Computed values

DFT-r2SCAN predicts that the magnesium cadmium tungsten oxide MgCd2WO6 in No. 14 has an energy above hull (E_hull) of 13 meV/atom, a cohesive energy of 4.97 eV per atom, a volumetric mass density of 7.71 g cm⁻³ and a heat of formation with spin-orbit effects included of -2.075 eV per atom.

DFT-r2SCAN predicts that Rh7Pt5 intermetallic in No. 12 has a second-order elastic constant C46 of -1.0 GPa.